According to Meep, on r2SCAN with the gap of HSE06, Bi2Co3O9 (space group I23) has a wire-grid extinction ratio at 365 nm of 9.3 dB and a wire-grid transmittance at 365 nm of 79 %.
According to strained cells' stresses (r2SCAN), monoclinic CsGaP$_2$ (space group P2$_1$/c, No. 14) has a longitudinal modulus, as AMSET was given it of 56 GPa.
According to DFT-r2SCAN, orthorhombic YCoC (space group Pmmm, No. 47) has a calculated band gap of 0.00 eV. Experiment gives YCoC (P42/mmc) a band gap of 0 eV (a metal, no gap).
At the r2SCAN, intrinsic part, bands filled at 300 K level, Ta12C7N (space group P1) shows a spin Hall conductivity in r2SCAN of -740 ħ/e S/cm and a spin Hall conductivity in r2SCAN with the spin along its own flow of 482 ħ/e S/cm.
According to AMSET without the carriers' screening of phonons (r2SCAN's bands fitted to HSE06's, with spin-orbit coupling), tetragonal HgAsP (space group P4$_1$2$_1$2, No. 92) (temperature: 600, bands: hse06, carriers: holes, doping: 19) has a Seebeck coefficient with 10¹⁹ holes per cm³ at 600 K by AMSET of 384 μV/K, a peak power factor with holes at 600 K by AMSET of 19.8 μW/(cm K²), a peak power factor with holes at 600 K by AMSET along the best axis of 29.2 μW/(cm K²), a ratio of the best axis's peak power factor with holes at 600 K by AMSET to the worst axis's at that doping of 2.0 and a peak figure of merit with holes at 600 K for an assumed lattice of 0.88.
According to DFT-r2SCAN, a (311)-oriented surface of orthorhombic strontium bismuth tantalum oxide (space group Cmc2$_1$, No. 36) has a surface energy of 1.01 J/m2.
At the DFT-r2SCAN level, trigonal Fe$_2$OsTe$_6$ (space group P-31m, No. 162) shows a volume of 22.0 Å³/atom.
According to DFT-HSE06, orthorhombic sodium metagallate (NaGaO$_2$) (space group Pna2$_1$, No. 33) (temperature: 300) has a lattice thermal conductivity along c at 300 K by the Boltzmann equation in HSE06 of 10.16 W/(m K).
At the r2SCAN+rVV10 level, tetragonal CsZnSb (space group I4/mmm, No. 139) shows a density of 3.42 g/cm³, an energy above competing phases of 221 meV/atom and a cohesive energy of 2.02 eV/atom.
At the DFT-r2SCAN level, rhombohedral HoSc$_2$Fe$_9$ (space group R-3m, No. 166) shows a shear modulus of 65 GPa and a Young's modulus of 164 GPa.
According to r2SCAN+rVV10, trigonal BaMg$_2$Bi$_2$ (space group P-3m1, No. 164) has a shear modulus of 25 GPa and a Young's modulus of 61 GPa.
According to strained cells' levels (r2SCAN, without spin-orbit coupling), triclinic Au$_3$ScO$_6$ (space group P-1, No. 2) (temperature: 900, bands: hse06, carriers: electrons, doping: 19) has an electrons' deformation potential of 5.1 eV.